Computed values

compound, symmetry, method, result
tetragonal ordered MgIn0.25Ga0.75, P4/mmm, DFT-r2SCAN, nearest-neighbour bond length d(Mg–Ga) 2.90 Å; nearest-neighbour bond length d(Mg–In) 3.00 Å
tetragonal Y2Rh5Zn2In, P4/mbm, DFT-r2SCAN, Y 4d contribution to N(EF) in states per eV per Y atom 0.41; Rh 4d contribution to N(EF) in states per eV per Rh atom 0.60; Zn 3d contribution to N(EF) in states per eV per Zn atom 0.017; In 5s contribution to N(EF) in states per eV per In atom 0.055; In 5p contribution to N(EF) in states per eV per In atom 0.47
tetragonal YCuZnAl2, I4mm, DFT-r2SCAN, volume per atom 18 Å³/atom
monoclinic P2S3 (diphosphorus trisulfide), P21/c, r2SCAN+rVV10, bulk/shear modulus ratio 1.59; longitudinal sound velocity 3.99 km s⁻¹; transverse wave speed cT 2.34 km s⁻¹; average sound velocity 2.59 km s⁻¹; Debye temp. 273 K; minimum phonon thermal conductivity 0.60 W/(m·K)
tetragonal Sc2HfRh5Si2, P4/mbm, DFT-r2SCAN, average net Bader charge per Sc atom 1.68 e; average net Bader charge per Hf atom 1.68 e; average net Bader charge per Rh atom -1.23 e; average net Bader charge per Si atom 0.56 e
orthorhombic Mg6GaBi, Amm2, DFT-r2SCAN, number of electrons per f.u. not assigned to any atom 2.11
Li5TlO4, P42/nmc, DFT-r2SCAN, energy above the ground-state hull 0.0 meV per atom; E_coh 3.85 eV atom⁻¹; D_calc 4.91 g cm⁻³; formation energy E_f calculated with spin–orbit coupling (SOC) -1.716 eV atom⁻¹
triclinic C13H13BrF3NO5, P-1, r2SCAN+rVV10, volume per atom 10 Å³/atom
Ag2BeSnS4, I-42m, DFT-r2SCAN, m* of holes parallel to the (001) plane 1.0 m0; mh* along c 0.86 m0
orthorhombic CaRh6Sn6, Immm, DFT-r2SCAN, N(EF) with SOC 0.28 per eV per atom
RbCe2(PO4)3, R-3c, DFT-r2SCAN, "n(P 3p) per atom summed over filled states 1.0; phosphorus 3p band centre (filled states only, valence band top at zero) -4.62 eV; n(O 2p) per atom summed over filled states 4.9; oxygen 2p band centre (filled states only, valence band top at zero) -2.35 eV"
monoclinic GeIrSe, P21/c, r2SCAN shifted to the HSE06 gap, calculated excess of the optical onset over the energy gap 0.21 eV; photon energy hν at the 10 per micron onset of direct absorption 1.86 eV; α_direct at λ = 589 nm 14 per μm; ideal solar cell efficiency for a 0.5 μm thick absorber with direct absorption only 24.8 %
hexagonal LaPtBi (lanthanum platinum bismuthide), P63mc, r2SCAN+rVV10, DOS at the Fermi level 0.11 per eV per atom
ZnVO3, P-1, r2SCAN+U, elastic stiffness constant C11 337 GPa; elastic stiffness constant C12 145 GPa; elastic stiffness constant C13 97.3 GPa; elastic stiffness constant C22 244 GPa; elastic stiffness constant C23 71.8 GPa; elastic stiffness constant C33 216 GPa
orthorhombic Rb3NbPo2Se2, Fmm2, r2SCAN+rVV10 shifted to the HSE06 gap, calculated excess of the optical onset over the energy gap 0.03 eV; photon energy hν at the 10 per micron onset of direct absorption 2.38 eV; α_direct at λ = 589 nm 4.0 per μm; ideal solar cell efficiency for a 0.5 μm thick absorber with direct absorption only 25.1 %
TaPt2, I4/mmm, DFT-r2SCAN, formation energy -0.8 eV atom⁻¹
tetragonal Sc5Ni2Si, I4/mcm, DFT-r2SCAN, volume per atom 19 Å³/atom
tetragonal Sc2MgRh4Ga, P4/mmm, DFT-r2SCAN, DOS at the Fermi level 0.30 per eV per atom
orthorhombic ordered PdGe0.5Si0.5, Pmc21, DFT-r2SCAN, formation energy -0.5 eV atom⁻¹
HfNiSi, Pnma, DFT-HSE06, calculated energy gap including spin-orbit interaction 0.00 eV
tetragonal Ca4PuTe5, I4/mmm, r2SCAN+rVV10, average Bader volume of Ca 14.7 Å^3; average Bader volume of Pu 24.5 Å^3; average Bader volume of Te 47.2 Å^3
hexagonal LiMgCd6, P-6m2, DFT-r2SCAN, bare Drude plasma energy 6.78 eV; lowest-energy plasmon 8.57 eV; localised surface plasmon Q factor (−ε1/ε2) for 633 nm light 1.6; solar absorptivity of the opaque material 18 %; luminous transmittance T_lum for a 10 nm thin film 16 %; width of the hyperbolic frequency range 0.00 eV
triclinic Na2ZrGe2O7, P-1, r2SCAN shifted to the HSE06 gap, n(0) 1.73; electronic contribution to the dielectric constant 3.00; refractive index at 589 nm 1.76; long-wavelength birefringence 0.049; optical birefringence at 589 nm 0.053; νd 44
cubic ThIrSb, F-43m, r2SCAN+rVV10, dE_g/dP 38.8 meV/GPa; calculated bandgap volume deformation potential αV -5.17 eV; calculated dE_g^dir/d ln V -6.43 eV; bulk modulus 133 GPa